DFT results

formula  space group  system  method  result
alpha-Al2O3  No. 167  Hf-N pair (Hf_Al–N_O), charge state +1, total spin 1/2, approximate point group C1  r²SCAN on HSE06 geometries  combined contribution of all aluminum atoms to the net spin magnetisation 0.00 electrons; combined contribution of all hafnium atoms to the net spin magnetisation 0.01 electrons; combined contribution of all nitrogen atoms to the net spin magnetisation 0.79 electrons; combined contribution of all oxygen atoms to the net spin magnetisation 0.19 electrons
wurtzite AlN  No. 186  Zr-H pair (Zr_Al–H_i), net charge -1, electron spin 1/2, roughly Cs local symmetry  DD-PBE0 on HSE06 geometries  combined contribution of all aluminum atoms to the net spin magnetisation 0.18 electrons; combined contribution of all hydrogen atoms to the net spin magnetisation 0.07 electrons; combined contribution of all nitrogen atoms to the net spin magnetisation 0.23 electrons; combined contribution of all zirconium atoms to the net spin magnetisation 0.52 electrons